[PBEsol, harmonic] CdRbSb (P6̄m2, No. 187), element: Rb: Rb RMS thermal displacement per Cartesian direction at 298 K from PBEsol = 0.172 Å